Calculated properties

- C6 Cr1 Cs1 Mn1 N6 [F-43m]: r2SCAN electrons per atom (filled shells, Cs 5p) 6.0, band centre from the valence band top (filled shells, Cs 5p) -8.49 eV, electrons per atom (filled shells, Mn 3d) 5.2, band centre from the valence band top (filled shells, Mn 3d) -1.79 eV, electrons per atom (filled shells, Cr 3d) 4.6, band centre from the valence band top (filled shells, Cr 3d) -3.28 eV
- C8H7CoN3OS2 [P-1]: r²SCAN+rVV10 electrons per atom (filled shells, N 2p) 3.3, band centre from the valence band top (filled shells, N 2p) -5.04 eV, electrons per atom (filled shells, H 1s) 0.6, band centre from the valence band top (filled shells, H 1s) -6.36 eV, electrons per atom (filled shells, S 3p) 4.3, band centre from the valence band top (filled shells, S 3p) -2.82 eV
- BiAsO4 [P21/c]: r2SCAN electrons per atom (filled shells, Bi 6s) 1.9, band centre from the valence band top (filled shells, Bi 6s) -7.81 eV, electrons per atom (filled shells, Bi 6p) 1.2, band centre from the valence band top (filled shells, Bi 6p) -3.76 eV, electrons per atom (filled shells, As 4s) 0.5, band centre from the valence band top (filled shells, As 4s) -8.25 eV
- Bi1 Pu3 Se8 Tl3 [R-3m]: r²SCAN+rVV10 electrons per atom (filled shells, Tl 6s) 1.9, band centre from the Fermi level (filled shells, Tl 6s) -4.73 eV, electrons per atom (filled shells, Tl 6p) 0.9, electrons per atom (filled shells, Bi 6s) 2.0, band centre from the Fermi level (filled shells, Bi 6s) -10.29 eV, electrons per atom (filled shells, Bi 6p) 2.2